1. Al5GaPAs5 (Cm): GFN1-xTB (tight binding) bulk modulus 66 GPa
2. NiScP (F-43m): DFT (r2SCAN) bulk modulus 129 GPa